r²SCAN+D3(BJ) predicts that ordered Sn0.5Si0.5O2 (010) [Cmmm] (thickness t = 12.9 Å) (remark: doubtful: it includes the strain energy of another functional's geometry) has a specific surface energy of 1.65 J m-2. PBEsol+U gives 4H-ZnS (10-10) (thickness t = 16.7 Å) (remark: doubtful: it includes the strain energy of another functional's geometry) a specific surface energy of 0.64 J m-2. PET-OMAD-S (machine-learned potential) gives the (11-20) surface of Si2CGe [R3m] (6.7 Å film) (remark: doubtful: the cells may differ in a second way, such as a distortion that only some of them made, so their differences needn't come from the stated change) a specific surface energy of 0.73 J m-2. PBE predicts that the (110) surface of TiNi2AuZn2 [P4mm] (8.4 Å film) has a specific surface energy of 1.30 J m-2. PET-MAD-S 1.6+D3(BJ) (machine-learned potential) gives the (11-20) surface of NaHFCl [R3m] (10.2 Å film) a specific surface energy of 0.19 J m-2. SevenNet-l3i5 (machine-learned potential) gives ordered PtGe0.5Si0.5 (010) [Pmn2_1] (thickness t = 11.6 Å) a specific surface energy of 0.92 J m-2. r2SCAN predicts that ordered Zr0.5Hf0.5C (10-10) [R-3m] (thickness t = 3.8 Å) has a specific surface energy of 2.90 J m-2. LDA predicts that GaSb (110) (thickness t = 13.0 Å) has a specific surface energy of 0.65 J m-2. PBE+D3(BJ) predicts that ordered AlP0.2As0.6Sb0.2 (010) [Imm2] (thickness t = 8.2 Å) (remark: doubtful: it includes the strain energy of another functional's geometry) has a specific surface energy of 0.91 J m-2. PBE gives Ni2InSb (100) [Pmn2_1] (thickness t = 7.7 Å) a specific surface energy of 1.14 J m-2. PBEsol predicts that the (100) surface of tetragonal WO3 [P4/ncc] (10.5 Å film) has a specific surface energy of 0.95 J m-2. PBEsol predicts that ordered CdS0.2Se0.4Te0.4 (11-20) [R3m] (thickness t = 4.5 Å) (remark: doubtful: it includes the strain energy of another functional's geometry) has a specific surface energy of 0.23 J m-2.